First-principles data

compound  symmetry  system  functional  remark  result
TmNi2P2  I4/mmm  neutral V_Ni defect, under nickel-rich conditions  DFT (r2SCAN)  -  formation enthalpy 0.66 eV
Sc5Ge4  Pnma  Hf in dilute solid solution  DFT (r2SCAN)  it replaces Sc; with a chemical potential of -1.18 eV for the replaced atom  ΔH_sol (elemental solute reference) -0.93 eV
La3Te4  I-43d  (110) surface, ending in half a plane of Te over La  r2SCAN+rVV10  -  Δz of surface Te (positive away from the slab center) -0.01 Å
Cu3POSe3  Cm  Br_Se defect, Wyckoff position 4b at (0.03, 0.26, 0.84), most favourable chemical potential limit for the defect  r2SCAN with HSE06 band edges  -  formation energy with the Fermi level at midgap 1.01 eV